Calculated properties

Compound	Symmetry	System	Functional	Remark	Highest phonon wavenumber at q = 0 (without LO–TO splitting) [cm^-1]
orthorhombic AgPS	Pnma	-1.2% biaxial strain parallel to (001)	PET-OMAD-S (machine-learned potential)	without LO-TO splitting	508
trigonal NaScS₂	P3̄m1	-	PET-OMat-S+D3(BJ) (machine-learned potential)	without LO-TO splitting	363
tetragonal RuPd₂NiGe₂	P4̄m2	+1% uniaxial deformation along [001]	hybrid DFT (HSE06)	without LO-TO splitting	281
hexagonal TiRhGe	P6̄2m	-	PET-MAD-S 1.6 (machine-learned potential)	without LO-TO splitting	284
cubic Ca₄Ni	Pm3̄m	-	DFT (PBEsol)	without LO-TO splitting	208
tetragonal CdGeN₂ (cadmium germanium nitride)	I4̄2d	-	WC	without LO-TO splitting	736
hexagonal MoS₃ (molybdenum trisulphide)	P6₃	-	DFT (PBEsol)	without LO-TO splitting	482
orthorhombic ordered Hf₀.₅Ti₀.₅O₂	Pmn2₁	-	DFT (PBEsol)	without LO-TO splitting	726
trigonal Rh₂In₃	P3̄m1	-1.6% uniaxial deformation along [0001]	DFT (PBEsol)	without LO-TO splitting	217
Ag2In3Al3	R32	-	PET-OMAD-S (machine-learned potential)	without LO-TO splitting	312
tetragonal YCo₂NiB	P4/mmm	-	PET-OMat-S (machine-learned potential)	without LO-TO splitting	590
Ca3Cd2Cu2As4	P-3m1	-0.75% biaxial strain in the (11-20) plane	DFT (r2SCAN)	without LO-TO splitting	245
Sc4NbTe4	C2/m	on the lattice of Sc4SbTe4	DFT (r2SCAN)	without LO-TO splitting	254
Hf3Cu2	I4/mmm	at 4 GPa	DFT (PBEsol)	without LO-TO splitting	197
Zn2InN	P63/mmc	-	DFT (PBEsol)	without LO-TO splitting	332
tetragonal AgCu₅	P4/mmm	at 10 GPa	PET-MAD-S 1.6 (machine-learned potential)	without LO-TO splitting	276
tetragonal MoPt₃Zn₂	P4/mmm	-	DFT (r2SCAN)	without LO-TO splitting	227
Si3C	P-3m1	+1% uniaxial strain along [11-20]	MEAM (force field)	without LO-TO splitting	802
WFe3Si2	P4/mmm	+1.5% uniaxial strain along [100]	HSE12	without LO-TO splitting	470
trigonal ZrVNbN₃	P3m1	at the lattice parameters of ZrTiNbN₃	DFT (PBEsol)	without LO-TO splitting	542
double perovskite Ba₂ScNbO₆	-	-	N12	without LO-TO splitting	792
tetragonal Cd₂GeSiAs₄	I4̄	at 6 GPa	DFT (r2SCAN)	without LO-TO splitting	416
rhombohedral BSiPN₄	R3	+1.5% biaxial strain parallel to (101̄0)	DFT (PBEsol)	without LO-TO splitting	1310
tetragonal FeSi₂ (iron disilicide)	I4/mcm	-	hybrid DFT (HSE06)	not the ground state; without LO-TO splitting	430